TiHfY₂O₇ in Cm, No. 8
functional: DFT (r2SCAN)
remark: doubtful
harmonic mean of the directional hole effective masses: 3.592 m_e